Q: What does r²SCAN give for ScVMn4 (R3m)?
A: The V_zz at the Sc nucleus is -1.65 ×10²¹ V/m², the asymmetry parameter η of the Sc EFG tensor is 0.00, the magnitude of C_Q(Sc) is 8.77 MHz, the highest Sc NQR frequency is 1.88 MHz, the V_zz at the V nucleus is -0.46 ×10²¹ V/m² and the asymmetry parameter η of the V EFG tensor is 0.00.

Q: What does r²SCAN give for orthorhombic Au5Al4 (Immm)?
A: The V_zz at the Al nucleus is -1.52 ×10²¹ V/m², the asymmetry parameter η of the Al EFG tensor is 0.15, the magnitude of C_Q(Al) is 5.40 MHz and the highest Al NQR frequency is 1.61 MHz.

Q: What does r²SCAN give for tetragonal UFeGeN (P4/nmm)?
A: The V_zz at the N nucleus is 0.32 ×10²¹ V/m², the asymmetry parameter η of the N EFG tensor is 0.00, the magnitude of C_Q(N) is 0.157 MHz and the highest N NQR frequency is 0.118 MHz.

Task: estimate the r²SCAN+rVV10 result for Pb7PoBr12 (R-3).
Answer: V_zz at the Po nucleus 6.08 ×10²¹ V/m² and asymmetry parameter η of the Po EFG tensor 0.00

Q: What does r²SCAN+rVV10 give for monoclinic MnSbTe4 (C2/m)?
A: The V_zz at the Mn nucleus is -0.44 ×10²¹ V/m², the asymmetry parameter η of the Mn EFG tensor is 0.59, the magnitude of C_Q(Mn) is 3.49 MHz, the highest Mn NQR frequency is 0.989 MHz, the V_zz at the Sb nucleus is -3.82 ×10²¹ V/m² and the asymmetry parameter η of the Sb EFG tensor is 0.67.

Q: What does r²SCAN give for tetragonal Y2ZrCu (P4/mmm)?
A: The V_zz at the Y nucleus is -3.09 ×10²¹ V/m², the asymmetry parameter η of the Y EFG tensor is 0.00, the V_zz at the Zr nucleus is 2.69 ×10²¹ V/m², the asymmetry parameter η of the Zr EFG tensor is 0.00, the magnitude of C_Q(Zr) is 11.5 MHz and the highest Zr NQR frequency is 3.44 MHz.

Q: What does r²SCAN give for tetragonal LaAg2SnSi (I4mm)?
A: The V_zz at the Sn nucleus is 6.60 ×10²¹ V/m², the asymmetry parameter η of the Sn EFG tensor is 0.00, the V_zz at the Si nucleus is 2.49 ×10²¹ V/m² and the asymmetry parameter η of the Si EFG tensor is 0.00.

Task: estimate the r²SCAN+rVV10 result for triclinic RbSe3S (P-1).
Answer: V_zz at the Rb nucleus 2.28 ×10²¹ V/m², asymmetry parameter η of the Rb EFG tensor 0.46, magnitude of C_Q(Rb) 7.35 MHz, highest Rb NQR frequency 3.80 MHz, V_zz at the S nucleus 19.5 ×10²¹ V/m² and asymmetry parameter η of the S EFG tensor 0.80